DFT results

Th5C4F in C2/m by DFT-r2SCAN => magnetic moment per atom 0.00 Bohr magnetons per atom
CaBeSi2N4 in I-4 by DFT-r2SCAN => calculated direct gap E_g^dir 3.87 eV
NiPt2 in I4/mmm by DFT-r2SCAN => magnetic moment per atom 0.56 Bohr magnetons per atom
Sr2ZnTeO6 in C2/m by r2SCAN+rVV10 => average volume per atom 12.4 Å^3/atom